Compound, System, Theory, Remark, Quadrupole coupling C_Q of ¹⁷O [MHz]
low-density amorphous InGaZnO4 (5.53 g/cm³), "O atom (bonded to 4 In; to 3 In and 1 Ga without the defect; 2.97 Å from the defect) at interstitial H (charge -1; as H on metal; nearest metals In at 1.7 Å, Zn at 2.7 Å, In at 2.7 Å, Zn at 3.9 Å and Ga at 3.9 Å)", HSE06 on r2SCAN geometries, such values missed their lab check; a learned potential made the glass; usually not the lowest form at this charge; includes a lasting rearrangement of the glass, -3.51